According to r2SCAN meta-GGA, the Zr_{Hf} defect in rhombohedral HfTaC2 [R-3m, no. 166] (on 1 of 7 sublattice sites) has a ΔE_sub of 0.21 eV.

According to optB88-vdW, the Hf_{Ti} defect (site 2 of 2) in Th2S3-type titanium(III) oxide (on 1 of 16 sublattice sites) has a calculated HOMO-LUMO energy gap ΔE_HL of 0.089 eV.